According to DFT-HSE06, BaFe2PAs (I4mm) (-0.75% [100] uniaxial strain) has a mean atomic volume of 18.2 Å³ per atom.
According to PET-OMAD-S (machine-learned potential), In4Ga3Sb3As4 (R3m) has an E_f of -0.13 eV per atom.
According to DFT-PBEsol, YSc2In2N5 (R-3m) (-1.5% biaxial strain in the (0001) plane) (remark: without LO-TO splitting) has a highest phonon wavenumber at q = 0 (without LO–TO splitting) of 617 cm^-1.
At the DFT-HSE06 level, ZrAuGa (P63mc) (remark: doubtful: it includes the strain energy of another functional's geometry) shows an E_f of -0.69 eV per atom.
At the RS-DDH level, ordered MgS0.5Se0.5 (R-3m) ((0001) biaxial strain, ε∥ = +1%, ε⊥ = 0) shows a calculated smallest valence-to-conduction band gap at the same k-point of 3.827 eV.
According to DFT-r2SCAN, MgYIr2Ga2 (P-3m1) (-2% (0001) biaxial strain) has a lattice parameter a of 4.230 Å, a lattice parameter c of 6.657 Å, a density ρ of 10.26 g cm⁻³, an average nearest-neighbour interatomic distance of 2.603 Å, a minimum distance from Ir to its nearest neighbors of 2.461 Å and a largest Ir–ligand distance in the first coordination shell of 2.705 Å.
According to DFT-PBEsol, Ta2W2Mo (I4mm) (+2% [100] uniaxial strain) has a mean density of states in a window of roughly ±0.2 eV centred on EF of 0.498 states/eV per atom, an E_strain of 6.782 meV atom⁻¹ and a longitudinal stress in uniaxial tension (+) or compression (−) of 6.581 GPa.
According to DFT (LDA), V3Zn6Al2Ga (C2/m) (at 8 GPa) has a mean atomic volume of 12.5 Å³ per atom.
According to MACE-MPA-0 (machine-learned potential), L12 Pd3Sn (Pm-3m) (+1% (110) biaxial strain) (remark: without LO-TO splitting) has a highest phonon wavenumber at q = 0 (without LO–TO splitting) of 187 cm^-1.
According to HISS, Bi3SbTe6 (Cm) (remark: doubtful: it includes the strain energy of another functional's geometry) has a mixing energy relative to Bi2Te3 and Sb2Te3 in the R3m structure of 0.273 meV atom⁻¹.
According to BLYP, Ba3InO (Pm-3m) (+1% (001) biaxial strain) has a mean atomic volume of 36.1 Å³ per atom.
At the PET-OMat-S (machine-learned potential) level, Ag10InSn (C2/m) ((001) biaxial strain, ε∥ = +3%, ε⊥ = 0) shows a lowest Γ-point phonon frequency excluding acoustic modes (imaginary reported as negative) of 41.74 cm^-1.